First-principles data

alpha-cristobalite SiO2 (101) surface carrying 4.9 × 10¹⁴ single silanols/cm², band of the Si-O stretch of OH bonded to Hf and Si (one mode per cell) at the reacting site before the step O-HfCl3* + H2 → O-HfHCl2* + HCl (earlier: HfCl4 binds at O-H and loses Cl as HCl), lateral cell size 1.6 nm²
functional: rev-vdW-DF2
remark: such values missed their lab check in r2SCAN+rVV10; less sure, as it couples to atoms that were held
harmonic wavenumber: 799 cm-1